First-principles data

Compound & Case & Theory & Remark & Q$_{Bader}$ of O (ground state) [e] & Bader charge of O with the core hole (hole charge included) [e] \\
\hline
hydroxylated ($\bar{1}$11) face of monoclinic-phase HfO$_2$ bearing 2.3 terminal and 2.3 bridging OH groups per square nanometer & surface O atom (bonded to 3 Hf, and to C of the adsorbate; 1.0 Å below the adsorbate-free surface's top heavy atom) beside intact adsorbed COS, coverage 0.76 per nm² & r²SCAN on r²SCAN+rVV10 geometries & at best metastable, as a reacted form is lower & -1.30 & -0.79 \\